DFT results

## Fe₃B (I-42m), (001) biaxial strain, ε = -3%
PET-OMat-S (machine-learned potential) results
cell volume per atom: 9.2 Å³/atom

## BaTaRhO6 (P312)
DFT-PBEsol results
cell volume per atom: 15.1 Å³/atom

## Mo₃Co₃Al₂ (R32)
EAM (force field) results
shear modulus (VRH average): 50.19 GPa
Hill-averaged Young's modulus: 134.4 GPa
C11: 218.4 GPa
C12: 110.7 GPa
C13: 106.5 GPa
C33: 178.0 GPa

## C9H5N (P-1), at 2 GPa
HSE06+D3(BJ) results
calculated VBM–CBM gap: 3.69 eV

## KF₂H (R-3m)
r²SCAN+rVV10 results
enthalpy of formation: -2.44 eV per atom
experiment: KF2H (I4/mcm): formation enthalpy = -920 kJ/mol (298 K)

## PbMg₂Se₂Te (Immm), [001] axis strained uniaxially by +1.5%
DFT-PBEsol results
me*: 0.31 m0

## Cu₄In₂Sn (R-3m), pressurized to 6 GPa
DFT-PBEsol results
cell volume per atom: 15.9 Å³/atom

## C₆H₁₁NO₂ (Pna2₁), pressurized to 4 GPa
r²SCAN+D3(BJ) results
lattice constant a: 10.40 Å
unit-cell parameter b: 5.876 Å
lattice parameter c: 8.845 Å
crystal density: 1.587 g/cc
average distance from each atom to its closest neighbor: 1.107 Å
distance from oxygen to the closest atom in its first coordination shell: 1.255 Å

## YBr3 (R-3)
HSE12 results
me*: 1.66 m0

## V₆MnCo (Cmmm), (010) biaxial strain, ε = +0.75%
DFT-HSE06 results
calculated VBM–CBM gap: 0.00 eV

## Cu₃BiS₄ (P-43m)
r²SCAN-L results
calculated VBM–CBM gap: 0.00 eV

## NbPtS₃Se (P3m1)
rVV10 results
mean density of states in a window of roughly ±0.2 eV centred on EF: 0.428 states/eV per atom